DFT results

When a (100)-oriented film of Pd2Au6Al (approximately 14 Å thick, indexed in the unit cell of the ordered structure) is calculated with PBEsol, the work function Φ is 5.09 eV.
When a Bi dopant on a Se site (Bi_{Se}) (site 2 of 3) in La3CuSiSe7 [No. 173] (1 out of 14) is calculated with mBEEF (remark: doubtful: it includes the strain energy of another functional's geometry), the substitutional energy is 3.38 eV.
We ran DD-RSH-CAM on a vanadium dopant on a Sn site in BeAg2SnS4 [No. 82] (1 out of 4) and found that its calculated energy separation between the highest filled and lowest empty states is 1.873 eV, its net spin magnetic moment per cell is 1 μ_B and its largest atomic spin magnetic moment is 1.162 μ_B.
When SrCaPd2Ga4Si2 [No. 5] is calculated with PBEsol, the density of states within about 0.4 eV of the Fermi energy is 0.324 states/eV per atom, the Voigt–Reuss–Hill shear modulus is 37.64 GPa, the modulus of elasticity (Hill average) is 98.49 GPa, the maximum zone-centre vibrational frequency of the computational cell is 342.8 cm^-1, the formation energy referenced to the Imm2 phases of CaPdGa2Si and SrPdGa2Si is 3.209 meV atom⁻¹ and the Poisson's ratio (Hill) is 0.308.
We ran HSE06 on the Heusler ScPd2Sn (110) surface (4.6-Å-thick slab) (remark: doubtful: it includes the strain energy of another functional's geometry) and found that its E_surf is 1.17 J/m^2.
We ran rev-vdW-DF2 on MnIrCl6 [No. 5] and found that its net magnetic moment μ is 0.50 μB/atom.
We ran r2SCAN on Nb3Co4Ag [No. 12] and found that its net magnetic moment μ is 0.52 μB/atom.
We ran r2SCAN on ScCo4Zn [F-43m] and found that its density of states within about 0.4 eV of the Fermi energy is 0.880 states/eV per atom, its spin polarization around the Fermi energy is -53.84 % and its largest atomic spin magnetic moment is 1.754 μ_B.
We ran r2SCAN on a Cd dopant on a Na site (Cd_{Na}) in K3NaCu2As2 [No. 6] (1 out of 4) (remark: doubtful) and found that its substitutional energy is 1.23 eV.
We ran HSE06 on RuPt4Pd3 [I4/mmm] and found that its calculated energy band gap is 0.00 eV.
We ran LDA on the (110) surface of ZrAlMoN3 [I4mm] (6.5 Å film) and found that its work function Φ is 3.43 eV.
We ran HSE03 on Fe9Al8In4 [P1] and found that its calculated energy band gap is 0.00 eV.
When a neutral Li vacancy (V_{Li}) (next to 4 Li and 4 Mg) in Li2MgSi [No. 216] (supercell size: 64 atoms, reference: pure elements) is calculated with r2SCAN, the E_f is 0.01 eV.
When a neutral In vacancy (V_{In}) (site 4 of 8) in In8Te3Se4S [No. 156] (supercell size: 48 atoms, reference: pure elements) is calculated with mBEEF (remark: doubtful: it includes the strain energy of another functional's geometry), the E_f is 2.81 eV.
We ran HSE06 on a neutral Se vacancy (V_{Se}) in a sheet of Ga2TeSe (supercell of 32 atoms) and found that its E_vac − E_CBM is 4.40 eV.
When Zr2InAl [No. 139] is calculated with PBEsol, the calculated energy band gap is 0.00 eV.